Computed values

1. zinc-blende cadmium sulfide, shear strain of +4.5% between the [110] and [001] directions: GLLB-SC theoretical band gap 2.16 eV [measured: unstrained CdS (cubic, F-43m): band gap 2.5 eV (direct)]